DFT results

We ran r²SCAN on BaSrZrSnO6 (space group F-43m) and found that its cell volume per atom is 14.1 Å3/atom.

We ran GGA-PBE on the PbSnTe2 (110) surface (space group P4/mmm) (16.2-Å-thick slab) and found that its electron affinity (EA) is 3.84 eV.

When ordered CdTe0.25Se0.75 (space group P-43m) is calculated with bond-order (force field), the transverse sound velocity v_t of the polycrystalline aggregate is 1.674 km s⁻¹ and the elastic Debye temperature θ_D is 181.6 K.

When a neutral Pt vacancy in FePtNi2 (space group Cmmm) (32-site supercell, all Δμ = 0 relative to the elemental phases) is calculated with GGA-PBEsol, the E_form is 2.19 eV.

When the SiO2 (010) surface (space group Cc) (4.4-Å-thick slab) is calculated with PBE+D3(BJ) (remark: doubtful: it includes the strain energy of another functional's geometry), the E_surf is 0.62 J/m2. Measurements on SiO2 (phase not stated) find a mean surface energy of 0.287 J/m² (surface free energy in vacuo).

We ran GGA-PBEsol on the TiMoN2O2 (001) surface (space group C2/m) (6.3-Å-thick slab) and found that its E_surf is 0.74 J/m2.

We ran PET-MAD-S 1.6 (machine-learned potential) on N substituting for C in TaC (space group I4/mmm) (under -1.6% of biaxial strain in the (001) plane, 1 in 16) and found that its substitution energy E_sub is -0.98 eV.

When ordered In0.5Ga0.5As (space group P3m1) (-1.5% biaxial strain in the (0001) plane) is calculated with WC, the calculated ε(lowest unoccupied) − ε(highest occupied) is 0.000 eV.

When Lu2AlGaO6 (space group R3) is calculated with r²SCAN (remark: doubtful), the directional harmonic mean hole mass ⟨1/m_h*⟩⁻¹ is 2.622 m0.

We ran MACE-MPA-0 (machine-learned potential) on a neutral S vacancy in hexagonal CdS (36-atom supercell, Cd-rich conditions) and found that its E_form is 1.47 eV.

When the RbO3Cl (11-20) surface (space group R3m) (6.1-Å-thick slab) is calculated with HSE06@PBE, the calculated minimum vertical band gap is 6.777 eV.

When the (100) surface of FeB-type HfSi (space group Pnma) (10.3 Å film) is calculated with r²SCAN, the work function is 2.70 eV.

We ran optB88-vdW on Al6InGeP6As2 (space group P1) (middle dopant–dopant configuration) (remark: doubtful) and found that its total spin moment per cell is 0.001 μ_B.

When a neutral W vacancy (site 1 of 2) in WSiC2 (space group P3m1) (under -0.5% of biaxial strain in the (0001) plane (on the ordered crystal's own axes), 32-atom cell, from the pure elements) is calculated with GGA-PBE (remark: doubtful: it includes the strain energy of another functional's geometry), the E_form is 3.16 eV.

When a Zn-for-Al substitution in GaAlInP3 (space group P3m1) (site fraction 1/4) is calculated with PBE+D3(BJ) (remark: doubtful: it includes the strain energy of another functional's geometry), the substitution energy E_sub is 1.30 eV.

We ran LDA on the Ni2In-type MnNiGe (11-20) surface (6.1-Å-thick slab) and found that its N(E) within ~0.2 eV of E_F is 0.881 states/eV per atom, its near-E_F spin polarization is -20.75 % and its largest local spin magnetic moment μ_spin is 3.705 μ_B.

When the ordered Ta0.5Nb0.5C (110) surface (space group P4/mmm) (6.7-Å-thick slab) is calculated with GGA-PBEsol, the E_surf is 1.78 J/m2.

When the L10 CoPt (101) surface (13.1-Å-thick slab) is calculated with GGA-PBEsol (remark: doubtful: it includes the strain energy of another functional's geometry), the E_surf is 2.10 J/m2.

We ran GGA-PBEsol on the RuNiSi2 (100) surface (space group P2_1) (4.6-Å-thick slab) and found that its average distance from each atom to its closest neighbor is 2.310 Å, its distance between the top and bottom atomic planes of the slab is 3.334 Å and its minimum atomic pair distance r_min is 2.303 Å.

We ran PBE+D3(BJ) on a Si-for-Ga substitution (site 4 of 4) in ordered GaSe0.5S0.5 (space group P3m1) (site fraction 1/16) and found that its substitution energy E_sub is 1.62 eV.

We ran GGA-PBE on AlAs (space group C2/m) and found that its calculated energy gap is 0.19 eV. Experiment gives AlAs (phase not stated) a band gap of 2.2 eV (at 0 or 4 K).

We ran GGA-PBE on Se substituting for Cl in CaHCl (space group P63/mmc) (1 in 8) (remark: doubtful: the moment doesn't fit the electron count, so bands are partly filled on this k-mesh) and found that its total spin moment per cell is 0.782 μ_B and its largest local spin magnetic moment μ_spin is 0.207 μ_B.

We ran r²SCAN+D3(BJ) on a two-dimensional (2D) nanosheet of Sb2SeTe2 (space group R3m) (1 ML) (remark: doubtful) and found that its electron affinity (EA) is 4.03 eV.

When Ta2O5 (space group Pbam) is calculated with r²SCAN (remark: doubtful), the a-axis length is 5.643 Å and the b is 12.02 Å.

We ran GGA-PBEsol on rock-salt CsCl and found that its a-axis length is 6.888 Å. Measurements on CsCl (Fm-3m) find a = 7.11 Å (β (rock salt), above 730 K).

We ran r²SCAN on Sn substituting for Zr in ZrHg3 (space group Pm-3m) (1 in 8) and found that its N(E) within ~0.4 eV of E_F is 0.616 states/eV per atom.

When a Zn-for-Sc substitution in a sheet of BiScSTe2 (25% Zn substitution) is calculated with HSE03 (remark: doubtful), the work function is 6.14 eV.

When Sc3Al2InN6 (space group Cm) is calculated with r²SCAN, the theoretical density is 5.025 g/cm3, the average distance from each atom to its closest neighbor is 2.118 Å, the a-axis length is 9.799 Å, the b is 4.472 Å, the cell parameter along the c axis is 6.161 Å and the β (conventional cell) is 108.3 deg.

We ran rSCAN on the (0001) surface of TaGe2 (space group P6222) (6.8 Å film) and found that its work function is 4.47 eV.

When the VCoSi (100) surface (space group Pnma) (8.9-Å-thick slab) is calculated with GGA-PBEsol, the E_surf is 3.46 J/m2.

When a S-for-Se substitution in 2H-WSe2 (site fraction 1/16) is calculated with PBE+D3(BJ), the a-axis length is 3.269 Å, the cell parameter along the c axis is 12.75 Å, the ⟨d_NN⟩ (dopant site, 3-fold coordination) is 2.412 Å and the per-atom volume change ΔV/V_0 is -0.705 %.

When a Sn-for-Sb substitution (next to 4 Ga) in Ga3Al3P4Sb2 (space group Pmm2) (site fraction 1/4) is calculated with PET-MAD-S 1.6 (machine-learned potential), the substitution energy E_sub is 0.95 eV.